Computed values

Q: What does PBEsol give for polar orthorhombic (Pca21) Hf0.5Zr0.5O2 ((111) film at -2% biaxial strain, one quasi-random Hf16Zr16O64 cell, single domain, axis 1 the long one and 3 along the polarization as counted from fluorite) (remark: not checked against measurements)?
A: The elastic stiffness constant C11 is 427 GPa, the elastic stiffness constant C22 is 403 GPa, the elastic stiffness constant C33 is 379 GPa, the elastic stiffness constant C23 is 138 GPa, the elastic stiffness constant C13 is 138 GPa and the elastic stiffness constant C12 is 181 GPa.

Q: What does PBEsol give for w-GaN:Lu with Lu at 33.3% of cation sites (0 GPa, Ga32Lu16N48 quasirandom supercell, single configuration, one polar domain) (remark: not checked against measurements)?
A: The elastic stiffness constant C11 is 249 GPa, the elastic stiffness constant C12 is 128 GPa, the elastic stiffness constant C13 is 116 GPa, the elastic stiffness constant C33 is 213 GPa and the elastic stiffness constant C44 is 67 GPa.

Q: What does LDA give for polar orthorhombic (Pca21) Hf0.5Zr0.5O2 with Mg on 3.12% of the cation sites and compensating vacancies on 1.56% of the O sites ((111) film at -3% biaxial strain, one quasi-random Zr16Hf15MgO63 cell, single domain, axis 1 the long one and 3 along the polarization as counted from fluorite) (remark: not checked against measurements)?
A: The elastic stiffness constant C11 is 449 GPa, the elastic stiffness constant C22 is 417 GPa, the elastic stiffness constant C33 is 382 GPa, the elastic stiffness constant C23 is 146 GPa, the elastic stiffness constant C13 is 162 GPa and the elastic stiffness constant C12 is 202 GPa.

Q: What does PBEsol give for Hf0.25Zr0.75O2 (polar orthorhombic Pca2₁) doped with Ca on 3.12% of the cation sublattice and charge-balanced by vacancies on 1.56% of O sites (cell and ions relaxed to zero stress, single Zr24Hf7CaO63 SQS cell, single-domain state, 1 along the long axis, 3 along P measured from the fluorite phase) (remark: not checked against measurements)?
A: The elastic stiffness constant C11 is 357 GPa, the elastic stiffness constant C22 is 366 GPa, the elastic stiffness constant C33 is 364 GPa, the elastic stiffness constant C23 is 125 GPa, the elastic stiffness constant C13 is 115 GPa and the elastic stiffness constant C12 is 144 GPa.

Task: estimate the r²SCAN result for ZrO2 (polar orthorhombic Pca2₁) doped with Sr on 3.12% of the cation sublattice and charge-balanced by vacancies on 1.56% of O sites ((111) film, -2% biaxial strain, Zr31SrO63 SQS cell, single domain, axis 1 = long axis, axis 3 ∥ P (fluorite reference)) (remark: not checked against measurements).
Answer: elastic stiffness constant C11 385 GPa, elastic stiffness constant C22 371 GPa, elastic stiffness constant C33 363 GPa, elastic stiffness constant C23 123 GPa, elastic stiffness constant C13 122 GPa and elastic stiffness constant C12 155 GPa

Task: estimate the r²SCAN+rVV10 result for orthorhombic Pca2₁ ZrO2 (film orientation (101), biaxial strain +2%, domain state: single, tensor axes: 1 = long axis, 3 = P direction from the fluorite reference) (remark: not checked against measurements).
Answer: elastic stiffness constant C11 311 GPa, elastic stiffness constant C22 385 GPa, elastic stiffness constant C33 370 GPa, elastic stiffness constant C23 116 GPa, elastic stiffness constant C13 86 GPa and elastic stiffness constant C12 104 GPa

Q: What does r²SCAN+rVV10 give for Hf0.5Zr0.5O2 (polar orthorhombic Pca2₁) doped with Lu on 6.25% of the cation sublattice and charge-balanced by vacancies on 1.56% of O sites ((001) film, 0% biaxial strain, Hf15Zr15Lu2O63 SQS cell, single domain, axis 1 = long axis, axis 3 ∥ P (fluorite reference)) (remark: not checked against measurements)?
A: The elastic stiffness constant C11 is 379 GPa, the elastic stiffness constant C22 is 390 GPa, the elastic stiffness constant C33 is 386 GPa, the elastic stiffness constant C23 is 130 GPa, the elastic stiffness constant C13 is 118 GPa and the elastic stiffness constant C12 is 152 GPa.

Q: What does r²SCAN+rVV10 give for Ga- and Ta-codoped o-ZrO2 (Pca2₁), Ga at 6.25% and Ta at 6.25% of the cation sublattice (cell and ions relaxed to zero stress, single Zr28Ga2Ta2O64 SQS cell, single-domain state, 1 along the long axis, 3 along P measured from the fluorite phase) (remark: not checked against measurements)?
A: The elastic stiffness constant C11 is 325 GPa, the elastic stiffness constant C22 is 371 GPa, the elastic stiffness constant C33 is 378 GPa, the elastic stiffness constant C23 is 123 GPa, the elastic stiffness constant C13 is 93 GPa and the elastic stiffness constant C12 is 121 GPa.

Q: What does r²SCAN give for ZrO2 (polar orthorhombic Pca2₁) doped with Gd on 6.25% of the cation sublattice and charge-balanced by vacancies on 1.56% of O sites ((001) film, +3% biaxial strain, Zr30Gd2O63 SQS cell, single domain, axis 1 = long axis, axis 3 ∥ P (fluorite reference)) (remark: not checked against measurements)?
A: The elastic stiffness constant C11 is 119 GPa, the elastic stiffness constant C22 is 308 GPa, the elastic stiffness constant C33 is 324 GPa, the elastic stiffness constant C23 is 96 GPa, the elastic stiffness constant C13 is 39 GPa and the elastic stiffness constant C12 is 9 GPa.

Task: estimate the LDA result for w-AlN:La with La at 25% of cation sites (0 GPa, Al36La12N48 quasirandom supercell, single configuration, one polar domain) (remark: not checked against measurements).
Answer: elastic stiffness constant C11 244 GPa, elastic stiffness constant C12 121 GPa, elastic stiffness constant C13 104 GPa, elastic stiffness constant C33 270 GPa and elastic stiffness constant C44 64 GPa

Q: What does PBEsol give for vacancy-compensated 12.5 cation% Al-doped HfO2 in the polar Pca21 structure (3.12% of O sites vacant, dopants grouped on neighbouring cation sites) (zero stress, Hf28Al4O62 supercell, single domain, axis 1 ∥ long axis, axis 3 ∥ P (fluorite reference)) (remark: not checked against measurements)?
A: The elastic stiffness constant C11 is 306 GPa, the elastic stiffness constant C22 is 358 GPa, the elastic stiffness constant C33 is 355 GPa, the elastic stiffness constant C23 is 121 GPa, the elastic stiffness constant C13 is 91 GPa and the elastic stiffness constant C12 is 126 GPa.

Task: estimate the LDA result for ZrO2 (polar orthorhombic Pca2₁) doped with Sm on 6.25% of the cation sublattice and charge-balanced by vacancies on 1.56% of O sites (cell and ions relaxed to zero stress, single Zr30Sm2O63 SQS cell, single-domain state, 1 along the long axis, 3 along P measured from the fluorite phase) (remark: not checked against measurements).
Answer: elastic stiffness constant C11 376 GPa, elastic stiffness constant C22 373 GPa, elastic stiffness constant C33 360 GPa, elastic stiffness constant C23 128 GPa, elastic stiffness constant C13 128 GPa and elastic stiffness constant C12 159 GPa

Q: What does HSE06 give for Te-substituted Pca2₁ ZrO2, 6.25% of cation sites (cell and ions relaxed to zero stress, single Zr30Te2O64 SQS cell, single-domain state, 1 along the long axis, 3 along P measured from the fluorite phase) (remark: not checked against measurements)?
A: The elastic stiffness constant C11 is 331 GPa, the elastic stiffness constant C22 is 373 GPa, the elastic stiffness constant C33 is 371 GPa, the elastic stiffness constant C23 is 122 GPa, the elastic stiffness constant C13 is 97 GPa and the elastic stiffness constant C12 is 129 GPa.

Q: What does r²SCAN+rVV10 give for wurtzite Al0.75Sc0.25N with La on 16.7% of the cation sites ((0001) film at 0% biaxial strain, one quasi-random Al28Sc12La8N48 cell, single domain) (remark: not checked against measurements)?
A: The elastic stiffness constant C11 is 219 GPa, the elastic stiffness constant C12 is 130 GPa, the elastic stiffness constant C13 is 115 GPa, the elastic stiffness constant C33 is 215 GPa and the elastic stiffness constant C44 is 65 GPa.

Q: What does HSE06 give for wurtzite Al0.75Sc0.25N with Ca on 2.08% of the cation sites and Zr on 2.08% of the cation sites (stress-free, one quasi-random Al34Sc12ZrCaN48 cell, single domain) (remark: not checked against measurements)?
A: The elastic stiffness constant C11 is 318 GPa, the elastic stiffness constant C12 is 145 GPa, the elastic stiffness constant C13 is 129 GPa, the elastic stiffness constant C33 is 240 GPa and the elastic stiffness constant C44 is 102 GPa.

Task: estimate the r²SCAN result for calcium- and silicon-codoped wurtzite AlN, with 4.17% and 4.17% of cation sites occupied, respectively (0 GPa, Al44Ca2Si2N48 quasirandom supercell, single configuration, one polar domain) (remark: not checked against measurements).
Answer: elastic stiffness constant C11 381 GPa, elastic stiffness constant C12 135 GPa, elastic stiffness constant C13 108 GPa, elastic stiffness constant C33 363 GPa and elastic stiffness constant C44 115 GPa